First-principles data

[the bands' velocities (r2SCAN, with PBEsol's spin-orbit correction)] W2CoB2 (space group Immm): plasma energy in r2SCAN, with any correction for spin-orbit coupling = 4.17 eV
[r²SCAN] tetragonal MgNi2Y2 (space group P4/mbm, no. 127): computed band gap = 0.00 eV
[r²SCAN] Ta6O (space group C2/m), (131) surface: surface energy = 2.56 J/m2
[r²SCAN] monoclinic O4VZr (space group C2/c, no. 15), temperature: 300 (remark: without scattering by spins): lattice thermal conductivity in its best direction at 300 K by the Boltzmann equation in r2SCAN = 9.51 W/(m K), mean lattice thermal conductivity with one isotope of each element at 300 K by the Boltzmann equation in r2SCAN = 8.24 W/(m K), lattice thermal conductivity along a at 300 K by the Boltzmann equation in r2SCAN = 8.52 W/(m K), lattice thermal conductivity along b at 300 K by the Boltzmann equation in r2SCAN = 6.62 W/(m K), lattice thermal conductivity along c at 300 K by the Boltzmann equation in r2SCAN = 9.46 W/(m K)